Calculated properties

SiH2I2* → SiH2I* + I* on the Si-terminated tetragonal MoSi2(112) surface with 2.4 (CH3)3CN/nm² preadsorbed, 1.65 nm² surface supercell by RPBE//rev-vdW-DF2 (remark: the reactant is unbound in this method, so this means little) => activation barrier relative to the adsorbed reactant 1.50 eV
S out-diffusion at the ferromagnetic Co(0001) surface, 2.1 S atoms/nm², from the most stable site 2.15–4.3 Å below the surface to the most stable surface site by RPBE on rescaled rev-vdW-DF2 geometries (remark: not checked against measurements; metastable, as a structure with a displaced host atom lies lower; the saddle leads to a state with a displaced host atom; not the effective barrier, as the route passes a lower minimum that would trap the atom) => ETS − EIS without zero-point energy 0.12 eV
(0001)-oriented crystalline SiO2 (α-quartz) with 9.7 geminal surface hydroxyls per nm², N atom (in C6H20AlN3; bonded to 2 C and Al) of reacted Al(NMe2)3 (turned into C6H20AlN3 (with H2 from the slab, on O)), surface coverage 0.70 nm⁻² by HSE06 ΔSCF on r2SCAN+rVV10 geometries (remark: its lab check passed, but had no case like this; other products may be lower) => N 1s binding energy (referenced to the vacuum level of the adsorbate-free surface, calibrated to one measured line) 403.90 eV
a-In-Zn-O (cation ratio In:Zn = 2:1), In atom (bonded to 5 O; 3.00 Å from the defect) at interstitial H (charge -1; as a hydroxyl; nearest metals Zn at 2.4 Å, In at 2.8 Å, In at 2.9 Å, In at 3.0 Å and In at 3.1 Å) by r2SCAN (remark: such values missed their lab check, which had only other elements; a learned potential made the glass; metals trap two of the electrons, and in HSE06 such forms are almost never as stable as charge +1) => indium-115 quadrupolar coupling C_Q 381 MHz, quadrupolar asymmetry 0.48